1. cesium silver gold selenide CsAgAu2Se2 [C2/m, monoclinic], neutral antisite gold on the silver sublattice, 36-atom host supercell, chemical potentials taken from the elemental phases: hybrid DFT (HSE06) (remark: doubtful: it includes the strain energy of another functional's geometry) E_form 0.1 eV
2. iron oxide Fe9O10 [P-1, triclinic], neutral interstitial iron, iron-rich, 38 atoms/cell: SCAN+rVV10 (remark: not the ground state; doubtful: it includes the strain energy of another functional's geometry) E_form 1.0 eV
3. Ca3Mg2Al [Cmmm], neutral Ca vacancy (next to 3 Al, 6 Ca and 5 Mg), 36-atom cell, from the pure elements: TM (remark: doubtful: it includes the strain energy of another functional's geometry) E_form 1.6 eV
4. indium aluminum antimonide InAlSb2 [Pm, monoclinic], neutral aluminum monovacancy (site 1 of 3), 48-atom host supercell, chemical potentials taken from the elemental phases: r²SCAN+SOC (remark: doubtful: it includes the strain energy of another functional's geometry) E_form 2.7 eV
5. Cd8Se7Te [Pm], neutral Se-on-Cd antisite (site 5 of 6), 32-atom cell, from the pure elements: AM05 (remark: doubtful: it includes the strain energy of another functional's geometry) E_form 2.5 eV
6. cadmium zinc telluride Cd6ZnTe7 [R3m, rhombohedral], neutral cadmium monovacancy (site 5 of 6), 42-atom host supercell, chemical potentials taken from the elemental phases: DFT-PBEsol E_form 2.4 eV
7. tungsten titanium molybdenum telluride W2TiMoTe8 [P-6m2, hexagonal], neutral tellurium monovacancy (site 4 of 4), 36-atom host supercell, chemical potentials taken from the elemental phases: MACE-MPA-0 (machine-learned potential) (remark: doubtful: it includes the strain energy of another functional's geometry) E_form 0.7 eV
8. Ta2WMoSe8 [P1], neutral Ta vacancy (site 1 of 2), 24-atom cell, from the pure elements: DFT (r2SCAN) (remark: doubtful: it includes the strain energy of another functional's geometry) E_form 4.8 eV